1. tetragonal rubidium niobate (RbNbO3) (P4mm), O self-interstitial (O_{i}), under the most favorable growth conditions for the defect: r2SCAN with HSE06 band edges (remark: further charges may be stable) midgap formation energy 2.11 eV
2. tetragonal PrOs4B4 (P4_2/n), (110) face, a half layer of Pr termination above B: DFT-r2SCAN surface energy γ 2.25 J m-2
3. full-Heusler Fe2TiSn, (110) face, Fe2TiSn termination above Fe2TiSn: DFT-r2SCAN outward shift δz of outer Fe atoms with respect to mid-slab 0.06 angstrom, outward shift δz of outer Ti atoms with respect to mid-slab -0.20 angstrom, outward shift δz of outer Sn atoms with respect to mid-slab 0.12 angstrom
4. trigonal BaInGaF6 (P3m1), Sn atom occupying an In lattice site (Sn_{In}), under the most favorable growth conditions for the defect: r2SCAN with HSE06 band edges (remark: further charges may be stable) defect formation energy ΔHD,q (q = +1, EF = EV) -1.29 eV, defect formation energy ΔHD,q (q = 0, EF = EV) 2.18 eV, defect formation energy ΔHD,q (q = -1, EF = EV) 4.70 eV
5. rutile SnO2 (P42/mnm), interstitial O: r2SCAN with HSE06 band edges 0–0 transition energy for electron capture starting from charge state +1 2.06 eV, relaxation energy for electron capture in charge state +1 0.87 eV, average phonon energy ⟨ħω⟩ for electron trapping at a defect of charge +1 64 meV, lower bound on the Huang–Rhys factor S for electron capture in charge state +1 13.6, classical barrier for nonradiative electron capture in the +1 charge state 0.40 eV, PL peak position for radiative electron capture by the +1 charge state 1.18 eV
6. LiNbO3-type nickel titanate, (11-20) face, O termination above O and O: r2SCAN+U isotropic surface stress f (tensile positive) 4.1 N/m
7. orthorhombic K2SnCl4·H2O (Pnma), (001) face, a half layer of Cl termination above H (out of HO), Sn, O (out of HO), H, a half layer of Cl, 2 K, 2 Cl, 2 Cl, 2 K, 2 Cl, H, HO, Sn, Sn, HO, H, 2 Cl and 2 K, from the bulk band edges: DFT-HSE06 IP 6.59 eV
8. orthorhombic BaSrMgSbP (Cmc2_1), (130) face, Sr termination above Mg: r2SCAN+rVV10 surface energy γ 0.70 J m-2